Simulation summary

Task: estimate the r²SCAN+rVV10 result for the TaNa₃Br₂F₆ (001) surface (P1̄, triclinic) (differently terminated).
Answer: surface energy 0.22 J/m2

Task: estimate the r²SCAN+rVV10 result for the Rh₂HfY (010) surface (Cmcm, orthorhombic).
Answer: surface energy 1.27 J/m2

Q: What does DFT (r2SCAN) give for TiF4 (I4/mmm)?
A: The net moment is 0.00 μB/atom.

Q: What does DFT (r2SCAN) give for Na2MgCl4 (Pbam)?
A: The volume is 22.2 Å³/atom.

Task: estimate the GLLB-SC result for CdPb₂O₂I₂ (C2/m, monoclinic).
Answer: calculated excess of the least direct gap over the band gap in GLLB-SC 0.35 eV

Q: What does DFT-PBE give for Al₂Ir₂Ca (P4/nmm, tetragonal)?
A: The energy of formation is -0.75 eV/atom.

Task: estimate the DFT (r2SCAN) result for ordered Zr₀.₅Ti₀.₅C (R3̄m, rhombohedral).
Answer: density 5.83 g/cm³, energy above competing phases 64 meV/atom, cohesive energy 7.32 eV/atom and states at Fermi level 0.13 per eV per atom

Q: What does DFT (r2SCAN) give for K3VO4 (Pnma)?
A: The net moment is 0.00 μB/atom.

Task: estimate the DFT (r2SCAN) result for PaLaO₄ (I4₁/amd, tetragonal).
Answer: net moment 0.00 μB/atom

Q: What does DFT (r2SCAN) give for PbPd₂Dy₅ (I4/mcm, tetragonal) (remark: 4f moments left out)?
A: The net moment is 0.00 μB/atom.

Q: What does r²SCAN give for WS2, doped with 10^18.15 cm⁻³ Nb, grown at 575 °C with anion share 0.7 (remark: in holes, at the solubility limit)?
A: The log10 of the doping limit per cm³ is 20.39.

Task: estimate the PET-MAD, by classical dynamics result for Ta₂CuPS₂ (P6₃mc, hexagonal) (element: Cu, temperature: 600, vacancies: 0) (remark: an upper limit).
Answer: log10 of Cu's tracer diffusion coefficient (or its upper limit) at 600 K in the perfect crystal, in dynamics under a universal potential -5.86 cm²/s

Task: estimate the r²SCAN+D4 result for Zn3SbI3 (Amm2).
Answer: density 4.95 g/cm³ and energy above competing phases 8 meV/atom

Q: What does DFT-PBE give for the Bi₃Ba₂ (101) surface (Immm, orthorhombic)?
A: The surface energy is 0.37 J/m2.

Q: What does PBEsol interface line-up with HSE06 oxide band edges give for the HfN/HfO₂ (1.8 nm)/SiO₂ (0.7 nm) stack with 1 Zr in the cap plane, 3 vacancies in the oxygen plane and 4 vacancies in the contact plane?
A: The effective work function is 3.94 eV.

Q: What does vdW-DF3-opt2 give for ordered Sn₀.₅Ge₀.₅O (C2, monoclinic)?
A: The energy of formation is -1.36 eV/atom.

Q: What does PET-MAD, by classical dynamics at 300 K give for Sr3SnS (Pnma) (temperature: 1200)?
A: The linear thermal expansion at 300 K in dynamics under a universal potential is 14.7 10⁻⁶/K.

Q: What does DFT (r2SCAN) give for 2H-ScCuO₂ (P6₃/mmc, hexagonal)?
A: The net moment is 0.00 μB/atom.

Task: estimate the r²SCAN result for Si(110) covered with 3 atomic planes of MgS and topped with Ca.
Answer: electron barrier 0.744 eV

Q: What does r²SCAN+rVV10 give for the BaLiHTe (112̄0) surface (P3m1, trigonal)?
A: The surface energy is 0.66 J/m2.

Q: What does DFT (r2SCAN) give for GaRu₂Ge (P2₁, monoclinic)?
A: The net moment is 0.00 μB/atom.

Task: estimate the DD-r²SCANH with spin-orbit coupling result for VTl₃Se₄ (I4̄3m, cubic).
Answer: calculated band gap 2.37 eV

Q: What does DFT (r2SCAN) give for VBaNaO₄ (P3m1, trigonal)?
A: The net moment is 0.00 μB/atom.

Task: estimate the r²SCAN+rVV10, against HSE06's band edges result for a P atom occupying a S lattice site in SnGeS₃ (P2₁/c, monoclinic).
Answer: defect's deepest level, from the nearer band edge 0.36 eV, defect's donor level, below the conduction-band bottom 2.17 eV and dopant's acceptor level above the valence-band top 0.36 eV

Q: What does DD-r²SCANH with spin-orbit coupling give for (H3O)Br (R3m)?
A: The excess of the least direct gap over the band gap by DD-r2SCANH is 0.00 eV.

Q: What does r²SCAN+rVV10 give for the hexagonal antiperovskite Ba₃SbN (101̄0) surface (P6₃/mmc, hexagonal)?
A: The surface energy is 0.56 J/m2.

Q: What does band alignment in G0W0 (on r²SCAN's bands) give for the ThTe₂I₂ (001) surface (C2/m, monoclinic)?
A: The ionisation energy by G0W0 is 6.32 eV and the electron affinity by G0W0 at the most stable face is 4.54 eV.

Task: estimate the r²SCAN result for the cation-first GaInAsSb-on-InAs heterojunction at a strain of +0.6% (remark: positive if it keeps its carrier in the second material).
Answer: valence band offset -0.351 eV and conduction band offset 0.131 eV

Q: What does r²SCAN+rVV10 give for the TaUO₅F (100) surface (P1̄, triclinic)?
A: The semilocal ionisation energy is 9.13 eV and the semilocal electron affinity is 6.84 eV.

Task: estimate the DFT (r2SCAN) result for SrCu (Pnma).
Answer: net moment 0.00 μB/atom

Task: estimate the DFT-PBE result for H in an interstitial position in D023-Ga₃Zr.
Answer: binding energy of one added H atom -0.66 eV, volume that one added H atom takes up 3.9 Å³ and change of the cell's net moment with one H atom added 0.00 μB

Task: estimate the DFT-PBE result for the PtLi₂ (213̄0) surface (P6/mmm, hexagonal).
Answer: surface energy 0.82 J/m2